Simulation summary

As2CsRh2 (No. 139), structure optimized with r2SCAN | r²SCAN | ballistic-limit conductance per cross-sectional area, current crossing the (001) plane: 0.0966 ×10¹⁵ S/m² | ballistic-limit conductance per cross-sectional area, current crossing the (100) plane: 0.340 ×10¹⁵ S/m² | ballistic-limit conductance per cross-sectional area, current crossing the (110) plane: 0.331 ×10¹⁵ S/m² | ballistic-limit conductance per cross-sectional area, current crossing the (101) plane: 0.329 ×10¹⁵ S/m² | ballistic-limit conductance per cross-sectional area, current crossing the (111) plane: 0.326 ×10¹⁵ S/m²
Mn at the Σ5 (210)[001] symmetric tilt grain boundary in fcc Rh, substituting for Rh 1.9 Å from the boundary plane, one solute atom per 0.81 nm² | r²SCAN (remark: this method missed its lab check) | E_seg relative to a substitutional site in bulk Rh (negative if bound): -0.06 eV
wurtzite GaN with Y on 33.3% of the cation sites, (0001) film at -1% biaxial strain, one quasi-random Ga32Y16N48 cell, uniform polarization reversal through the layered hexagonal structure | LDA | half of the polarisation reversal 2P_s along the c-axis: 113.6 μC cm⁻²
gas-phase dissociation BMe(OH)2 → B(OH)2 + CH3 | ωB97M-V//ωB97X-D3(BJ) (remark: not checked against measurements) | bond strength (BDE, 0 K): 4.56 eV
the reaction SiH2N(CH3)2* → N(CH3)2* + SiH2* on Si-terminated NiSi2(111) | optB88-vdW//rev-vdW-DF2 (remark: the same calculation in rev-vdW-DF2 missed its lab check) | forward activation barrier from the adsorbed reactant: 0.33 eV
wurtzite Al0.75Sc0.25N carrying Hf on the cation sublattice at 2.08% site occupancy and C on the anion sublattice at 2.08% site occupancy, cell and ions relaxed to zero stress, one Al35Sc12HfCN47 SQS cell, single ferroelectric domain | LDA (remark: not checked against measurements) | e33: 2.71 C m⁻² | e31: -0.81 C m⁻² | e15: -0.28 C m⁻² | substrate-clamped piezoelectric coefficient (e31,f): -2.53 C m⁻²
clean W(110) vs. a-Si3N4 bearing 4.3 NH2/nm² and 4.3 NH/nm², initial uptake of MoCl5 after the inhibitor N,N-dimethylaniline (100 Pa; a layer with a one-molecule gap in each cell wherever it stays), p_precursor = 10 Pa | transition-state theory on optB88-vdW//r2SCAN+rVV10 (no better than guessing on published processes) (remark: r2SCAN+rVV10 missed its lab check on sticking probabilities; first steps on ideal surfaces, not a film's selectivity; one patch of a glass that a learned potential made; the slab has a lower form; this approach missed its lab check on selectivity; uptake on Si3N4 may be too high; uptake on W(110) may be too high) | log10 of the uptake rate ratio of W(110) to Si3N4 at 250 °C: 0.0 | log10 of the uptake rate ratio of W(110) to Si3N4 at 400 °C: 0.0 | log10 of the uptake rate ratio of W(110) to Si3N4 at 550 °C: 0.4
a-Ga2O3, O atom (bonded to 3 Ga at 1.82 to 1.87 Å), defect-free, melt-quenched sample 2 | r²SCAN (remark: such values missed their lab check; a learned potential made the glass) | C_Q(¹⁷O): 5.19 MHz | EFG asymmetry parameter η: 0.26
germanium (Ge), B_Ge, at the measured lattice, charge -1, atom: Ge with 1 B at 2.14 Å and 3 Ge at 2.48 to 2.49 Å, 2.1 Å from the defect | HSE06 ΔSCF on r2SCAN geometries (remark: such values missed their lab check; one k-point can split like atoms by about 0.3 eV) | Ge 2p core-level binding energy shift from the defect-free crystal: -0.27 eV
amorphous Si3N4 film surface with NH2 and NH site densities of 4.3 and 4.3 nm⁻², respectively, reaction N-H* + MoCl5 → N-MoCl4* + HCl at a full inhibitor layer of benzotriazole (bound by benzotriazole + NH2* → C6H4N3* + NH3; 3.4 per nm²), surface cell area 1.16 nm² | HSE06-D3(BJ)//r2SCAN+rVV10 (remark: not checked against measurements; a higher saddle may lie on the way; an unconfirmed saddle; its edge-sharing tetrahedra may be unusually reactive; one patch of a glass that a learned potential made; the slab has a lower form) | ETS relative to the separated reactants: 1.82 eV | activation energy from the adsorbed state: 2.65 eV | shift of the transition-state energy by the inhibitor, inhibited less uninhibited surface, each at its best site: 3.09 eV
amorphous InGaZnO4 of low density (5.24 g/cm³), Ga atom (bonded to 4 O; 3.47 Å from the defect) at an O vacancy holding one H (charge +1; as H on metal; the missing O was bonded to 2 Ga and 1 Zn; nearest metals Ga at 1.9 Å, Zn at 2.7 Å, Ga at 3.1 Å, Zn at 3.2 Å and Ga at 3.3 Å) | r²SCAN (remark: such values missed their lab check; a learned potential made the glass; the sign means little, as η is near 1) | gallium-71 quadrupolar coupling C_Q: -20.5 MHz | EFG asymmetry parameter η: 0.92
amorphous indium gallium oxide with an atomic In:Ga ratio of 3:1, In atom (bonded to 5 O and 1 H; to 6 O without the defect; 1.94 Å from the defect) at an O vacancy holding two H (charge 0; as two H on metals; the missing O was bonded to 1 In and 2 Ga; nearest metals Ga at 1.9 Å, Ga at 2.0 Å, In at 2.3 Å, In at 3.2 Å and Ga at 3.2 Å) | LAK on r2SCAN geometries (remark: such values missed their lab check, which had only other elements; a learned potential made the glass) | ¹¹⁵In quadrupolar coupling constant C_Q: -169 MHz